{"compound": "CsCdAsSe3", "space_group": "P21/c", "system": "Ge on As's site", "method": "r2SCAN+rVV10 with HSE06 band edges", "charge-state transition level (0/1−) referenced to the VBM [eV]": 1.34, "charge-state transition level (0/1−) under the CBM [eV]": 1.49}
{"compound": "kesterite Ag₂GeSe₄Zn", "system": "Ag vacancy defect, site 2c at 0 0.5 0.25", "method": "DD-RSH-CAM", "remark": "further charges may be stable", "charge-state transition level (1+/1−) referenced to the VBM [eV]": 0.10, "charge-state transition level (1+/1−) under the CBM [eV]": 1.57}
{"compound": "orthorhombic O₅PW(100) surface", "space_group": "Pna2₁", "system": "O-terminated, with P beneath, from the bulk band edges", "method": "HSE06", "CBM depth below vacuum [eV]": 7.17}
{"compound": "tetragonal O₇RuSr₃Ti(101) surface", "space_group": "I4mm", "system": "terminated by a half-occupied layer of Sr, with O, Sr, O and RuO beneath", "method": "r²SCAN", "work function Φ [eV]": 2.72}
{"compound": "trigonal Cr₂O₈Zr", "space_group": "P-3m1", "method": "r2SCAN+rVV10", "E_exf [meV/Å²]": 24.1, "exfoliation energy per atom [meV atom⁻¹]": 62, "IE (monolayer) [eV]": 8.93, "electron affinity (EA) of a single layer [eV]": 6.45}
{"compound": "monoclinic CuLa₄O₇", "space_group": "C2/m", "method": "r²SCAN", "enthalpy of formation [eV per atom]": -3.22}
{"compound": "hexagonal beryllium oxide(0001) surface", "space_group": "P6₃/m", "system": "BeO-terminated, with BeO beneath, from the bulk band edges", "lab value": "BeO (P63mc): electron affinity 1.5 eV", "method": "HSE06", "CBM depth below vacuum [eV]": 0.21}
{"compound": "CaLaAl3O7", "space_group": "P21", "system": "(100) surface, ending in Ca over half a plane of La and 2 O, from the bulk band edges", "method": "r²SCAN", "E_vac − E_VBM [eV]": 3.59}
{"compound": "rhombohedral RbS₂Y", "space_group": "R-3m", "system": "Y vacancy defect", "method": "r2SCAN+rVV10 with HSE06 band edges", "remark": "further charges may be stable", "PL band width W(300 K) for electron capture by the -2 state [eV]": 0.40}
{"compound": "cubic PbTe₂(111) surface", "space_group": "Pa-3", "system": "terminated by a half-occupied layer of Pb, with Te beneath, from the bulk band edges", "method": "HSE06", "E_vac − E_VBM [eV]": 3.65}
{"compound": "orthorhombic Cd₂GeP₄", "space_group": "Pnma", "system": "P vacancy defect, site 4c at 0.1 0.25 0.96", "method": "r2SCAN with HSE06 band edges", "zero-phonon transition energy for hole capture by the q = -1 defect [eV]": 0.67, "relaxation energy for hole capture in charge state -1 [eV]": 0.15, "average vibrational quantum for hole capture by a center of charge -1 [meV]": 20, "classical barrier ΔE_b for non-radiative hole capture in the -1 charge state [eV]": 0.46, "E_em (radiative h⁺ capture, initial charge -1) [eV]": 0.53, "emission bandwidth at room temperature for hole capture by a center of charge -1 [eV]": 0.21}
{"compound": "orthorhombic Ir₂Si", "space_group": "Pnma", "system": "neutral Ir vacancy defect, site 4c at 0.02 0.25 0.2, Ir-rich", "method": "r²SCAN", "ΔE_f [eV]": 0.89}